NbMn2P12 (C2/c) | r2SCAN | stiffness coefficient c11 264 GPa | stiffness coefficient c12 66.3 GPa | stiffness coefficient c13 75.9 GPa | stiffness coefficient c22 324 GPa | stiffness coefficient c23 44.2 GPa | stiffness coefficient c33 296 GPa
Ti4WIr3 (I4/mmm, no. 139) | r2SCAN | interband ε_2 at 3 eV 20 | interband ε_2 at 5 eV 15
Zr4CuAg (P4/mmm, no. 123) | r2SCAN | ⟨q_Bader⟩(Cu) -1.28 e | ⟨q_Bader⟩(Ag) -1.17 e
VMnNi2 (P4/mmm, no. 123) | r2SCAN | σ_abs/V for a small spherical nanoparticle in water at λ = 400–700 nm 8.7 μm²/μm³ | σ_abs/V for a small spherical nanoparticle in water at λ = 700–1350 nm 2.4 μm²/μm³
Li3Sr2US6 (C2/m) | r2SCAN | electron mass parallel to the a-axis 5.2 mₑ | electron effective mass m_e* along the b direction 11 mₑ
NiPd3Te2 (Ibam, no. 72) | r2SCAN | DOS(E_F) (with SOC) 0.68 per eV per atom
W10GeSi5 (I422) | r2SCAN | Si 3p orbital occupancy per atom 2.8 | occupied Si 3p band centre relative to E_F -5.14 eV
NiPt3 (P-6m2, no. 187) | HSE06 | calculated E_g 0.0 eV